First-principles data

Formula & Space group & Case & Theory & Remark & Result \\
\hline
LiSr4Mg & I422 & Zn dopant on a Li site (Zn_Li), substitution level 1/4 & GGA-PBE & - & average DOS within approximately ±0.4 eV of the Fermi level 1.000 states/eV per atom \\
BaSi2 & P6/mmm & - & GGA-PBE & - & average DOS within approximately ±0.4 eV of the Fermi level 0.528 states/eV per atom \\
Fe2Pt3PdNi2 & Cmmm & - & GGA-PBEsol & - & average DOS within approximately ±0.4 eV of the Fermi level 0.939 states/eV per atom; degree of spin polarisation around E_F -47.69 %; largest on-site spin moment 3.218 Bohr magnetons \\
ZrTaSi2 & R-3m & neutral vacant Zr site (Va_Zr), supercell size: 28 atoms & GGA-PBE & - & average DOS within approximately ±0.4 eV of the Fermi level 0.539 states/eV per atom \\
NbWMo2 & Cmm2 & - & GGA-PBE & - & average DOS within approximately ±0.4 eV of the Fermi level 0.542 states/eV per atom \\
LiNiZn2 & Fm-3m & W dopant on a Li site (W_Li), doped with 25% tungsten & GGA-PBE & - & average DOS within approximately ±0.4 eV of the Fermi level 0.439 states/eV per atom \\
Sn3SiGe4 & P-43m & - & DFT-LDA & doubtful & average DOS within approximately ±0.4 eV of the Fermi level 0.062 states/eV per atom \\
TiNbC2 & P4/mmm & - & GGA-PBE & doubtful & average DOS within approximately ±0.4 eV of the Fermi level 0.317 states/eV per atom \\
WMoN2 & P63/mmc & - & r²SCAN & - & average DOS within approximately ±0.4 eV of the Fermi level 0.347 states/eV per atom \\
In & Im-3m & - & GGA-PBE & doubtful: the k-mesh, or the interpolation on it, may be too coarse & average DOS within approximately ±0.4 eV of the Fermi level 0.562 states/eV per atom \\
NbWS4 & P-6m2 & neutral native W interstitial (W_i), supercell size: 24 atoms & GFN1-xTB (tight binding) & - & average DOS within approximately ±0.4 eV of the Fermi level 0.423 states/eV per atom \\
ZrCuSi2 & P4/nmm & -1% biaxial strain in the (001) plane, indexed on the ordered cell & GGA-PBE & - & average DOS within approximately ±0.4 eV of the Fermi level 0.344 states/eV per atom \\
Sn2Si3C4Ge & Cm & - & rSCAN & doubtful & average DOS within approximately ±0.4 eV of the Fermi level 0.171 states/eV per atom \\
HfWO4 & P4/mmm & - & DFT-LDA & - & average DOS within approximately ±0.4 eV of the Fermi level 0.609 states/eV per atom \\
Li2Zn2GaSb & Pm & neutral Ga-on-Sb antisite (next to 6 Li and 5 Zn), 36-atom cell & r²SCAN+SOC & - & average DOS within approximately ±0.4 eV of the Fermi level 0.227 states/eV per atom \\
PtNiGe2 & Pmn21 & (100) face, 7.1 Å thin film & DFT-LDA & - & average DOS within approximately ±0.4 eV of the Fermi level 0.488 states/eV per atom \\
TaNbC2 & P-6m2 & P dopant on a C site (P_C) (next to 3 Nb and 2 Ta), substitution level 1/16 & GGA-PBE & - & average DOS within approximately ±0.4 eV of the Fermi level 0.416 states/eV per atom \\
Hf3ZrN4 & Pm-3m & C dopant on a N site (C_N) (next to 6 Hf), doped with 25% carbon & LAK & doubtful & average DOS within approximately ±0.4 eV of the Fermi level 0.262 states/eV per atom \\
Zr2SeTe3 & P3m1 & neutral vacant Te site (Va_Te) (site 3 of 3), supercell size: 24 atoms & DFT-LDA & - & average DOS within approximately ±0.4 eV of the Fermi level 0.422 states/eV per atom \\
Cd3SSe2 & P-3m1 & Ga substituting for Cd (next to 6 Se), 1 in 12 & GGA-PBE & - & average DOS within approximately ±0.4 eV of the Fermi level 0.101 states/eV per atom \\
FeSi-type ZrSb & - & (001) face, 8.4 Å thin film & BLYP & - & average DOS within approximately ±0.4 eV of the Fermi level 0.642 states/eV per atom \\
TaHf2NbSi4 & Pmmm & - & GGA-PBE & - & average DOS within approximately ±0.4 eV of the Fermi level 0.501 states/eV per atom \\
rock-salt TiC & - & - & GGA-PBEsol & - & average DOS within approximately ±0.4 eV of the Fermi level 0.161 states/eV per atom; isotropically averaged Drude plasma energy 3.595 eV; product of resistivity and electron mean free path, averaged over directions 23.41 10⁻¹⁶ Ω m² \\
Ti7WC4 & R3m & - & GGA-PBE & - & average DOS within approximately ±0.4 eV of the Fermi level 0.639 states/eV per atom \\
Ta2PdS6 & C2/m & neutral S vacancy (site 1 of 3), 27-atom cell & rev-vdW-DF2 & - & average DOS within approximately ±0.4 eV of the Fermi level 0.251 states/eV per atom \\
NbW3S4Se4 & P3m1 & - & LDA (VWN) & - & average DOS within approximately ±0.4 eV of the Fermi level 0.213 states/eV per atom \\
SbNbS4 & P-6m2 & I dopant on a S site (I_S) (next to 3 Sb), substitution level 1/16 & r²SCAN+D3(BJ)-ATM+SOC & - & average DOS within approximately ±0.4 eV of the Fermi level 0.510 states/eV per atom \\
BaPtP & P213 & Rb dopant on a Ba site (Rb_Ba), substitution level 1/8 & DFT-LDA & - & average DOS within approximately ±0.4 eV of the Fermi level 0.393 states/eV per atom \\
potarite (PdHg) & P4/mmm & - & GGA-PBE & - & average DOS within approximately ±0.4 eV of the Fermi level 0.297 states/eV per atom \\
PdPb4 & Ccce & - & GGA-PBE & doubtful: the average over energy may be far from the value at the Fermi level itself, and can even change the other way & average DOS within approximately ±0.4 eV of the Fermi level 0.517 states/eV per atom \\
TiW3Al2C2 & P-3m1 & O dopant on a C site (O_C) (site 1 of 3), doped with 25% oxygen & GGA-PBEsol & - & average DOS within approximately ±0.4 eV of the Fermi level 0.499 states/eV per atom \\
Ti2S3Se & P3m1 & neutral vacant Se site (Va_Se), supercell size: 24 atoms & GFN1-xTB (tight binding) & doubtful: it relaxed to a cell whose proportions differ from the given one's by over 8% & average DOS within approximately ±0.4 eV of the Fermi level 0.834 states/eV per atom \\